Computed values

Q: What does r2SCAN give for La2CrMoO8 in C2, no. 5 (+1% uniaxial strain along [001])?
A: The maximum local spin moment is 1.612 Bohr magnetons.